DFT results

[optB88-vdW//rev-vdW-DF2] Rh(C2H4) adsorbed on Al/Rh-terminated RhAl(110) (remark: the same calculation in rev-vdW-DF2 missed its lab check): formation energy referenced to solid Rh and gas-phase CH4 and H2 = 1.89 eV
[r2SCAN+rVV10//rev-vdW-DF2] Ru(Me-amd)2(CO) adsorbed on Ru/Si-terminated CsCl-type RuSi(110), Me-amd: N,N'-dimethylacetamidinate (remark: the same calculation in rev-vdW-DF2 missed its lab check): energy of formation from Ru(s), CH4(g), NH3(g), H2O(g) and H2(g) = 9.52 eV
[rev-vdW-DF2] Ru(CH3C(CH)C(CH2)CH3) adsorbed on Ru(0001) (remark: this method missed its lab check): formation energy referenced to solid Ru and gas-phase CH4 and H2 = 5.16 eV
[DD-PBE0] Cl occupying the oxygen site in amorphous 5:1:3 In-Ga-Zn oxide, O site originally coordinated by Ga (1.79 Å), Zn (1.88 Å) and In (2.10 Å), EF at the CBM, referenced to ½Cl2 and ½O2 (remark: a learned potential made the glass; not checked against measurements; one site in one model): formation energy in charge state +1 = 2.26 eV, formation energy in charge state -1 = 3.63 eV
[RPBE//rev-vdW-DF2] CH3NCH adsorbed on Ni/Si-terminated NiSi(010) (axes b < a < c) (remark: the same calculation in rev-vdW-DF2 missed its lab check): formation energy referenced to gas-phase CH4, NH3 and H2 = 2.36 eV
[HSE06 (relaxed in HSE06)] F occupying the oxygen site in amorphous 3:1:1 In-Ga-Zn oxide, at an O site with original In–O bond lengths of 2.03, 2.06 and 2.09 Å, EF at the CBM, referenced to ½F2 and ½O2 (remark: a learned potential made the glass; not checked against measurements; one site in one model): formation energy in charge state +1 = -1.57 eV
[RPBE//rev-vdW-DF2] Al(CH3)2* on Al/Ni-terminated NiAl(110) precovered with 8.5 CO/nm², cell cross-section 0.94 nm^2 (remark: the same calculation in rev-vdW-DF2 missed its lab check on clean surfaces): formation energy referenced to solid Al and gas-phase CH4 and H2 = 1.46 eV
[RPBE//rev-vdW-DF2] W(CH3NCH2)(N(CH3)2) adsorbed on Si-terminated tetragonal WSi2(112) (remark: the same calculation in rev-vdW-DF2 missed its lab check): formation energy w.r.t. W(s) + CH4(g) + NH3(g) + H2(g) = 4.21 eV
[r2SCAN+rVV10//rev-vdW-DF2] MoCp(CO)(NO) adsorbed on Mo(321) (remark: the same calculation in rev-vdW-DF2 missed its lab check; some starts fell apart, so it may be short-lived): energy of formation from Mo(s), CH4(g), H2O(g), NH3(g) and H2(g) = 5.43 eV
[r2SCAN+rVV10//rev-vdW-DF2] NH2 adsorbed on Ir(111) (remark: the same calculation in rev-vdW-DF2 missed its lab check): formation energy referenced to gas-phase NH3 and H2 = -0.61 eV
[HSE06 (relaxed in HSE06)] interstitial O2 in amorphous In-Ga-O (In:Ga = 3:1), void-adjacent site where it sits as triplet O2 in charge state 0, neither O bonded to a metal, EF at the CBM, relative to O2 gas (remark: a learned potential made the glass; not checked against measurements, and a related check on crystals missed; without dispersion; one site in one model): formation energy in charge state 0 = 1.19 eV, formation energy in charge state -1 = 0.58 eV, formation energy in charge state -2 = 0.45 eV
[HSE06 hybrid DFT] interstitial H in loosely packed, low-density amorphous InGaZnO4 (5.24 g/cm³), mean over 7 sites with 2 Zn around the site, Fermi level at the conduction band minimum, against ½H2 (remark: a learned potential made the glass; not checked against measurements): q = -1 formation energy (hydride-only data for q = -1) = 0.68 eV